r2SCAN+U predicts that a (10-1)-oriented RbVF4·2H2O surface in No. 15 (top layer H, then FHO) has an offset of occupied surface levels above the VB edge of 0.15 eV and a direction-averaged surface stress (tensile positive) of 0.3 N/m.

HSE06 hybrid DFT predicts that a S vacancy (V_S) in AgCd2AlS4 (silver cadmium aluminum sulfide) in No. 121 has a (+2/0) level relative to the valence band maximum of 1.20 eV and a (+2/0) level's depth below the conduction band minimum of 1.27 eV.